| Crystal | Symmetry | Functional | Result |
|---|---|---|---|
| LaCoPO | P4/nmm | r2SCAN | colour CIELAB (L*) 64; colour CIELAB (a*) 3; colour CIELAB (b*) 8; colour CIELAB (C*) 8 |
| LaPdIn5 | P4/mmm | r2SCAN | colour CIELAB (L*) 85; colour CIELAB (a*) 1; colour CIELAB (b*) 3; colour CIELAB (C*) 3 |
| cesium barium rhodium fluoride CsBaRhF$_6$ | F$\bar{4}$3m | HSE06 | calculated least direct gap 4.64 eV; calculated band gap with spin-orbit coupling 4.54 eV |
| Cs₃CeF₆ | No. 225 | r2SCAN+U | nearest neighbours (Ce–F) 2.29 Å; nearest neighbours (Cs–F) 2.80 Å |
| calcium palladium germanide Ca$_2$PdGe$_3$ | P6/mmm | r2SCAN | calculated band gap 0.00 eV |
| TlCaTiCl6 | C2/c | r2SCAN+U+rVV10 | energy above hull 33 meV/atom; density 3.19 g/cm³; formation energy with spin-orbit coupling -1.976 eV/atom |
| Mn$_2$RuRh intermetallic | P4/mmm | r2SCAN | colour CIELAB (L*) 79; colour CIELAB (a*) 3; colour CIELAB (b*) 5; colour CIELAB (C*) 6 |
| Y$_3$Pt$_4$Ga$_2$ intermetallic | C2/m | r2SCAN | energy of formation -1.19 eV/atom |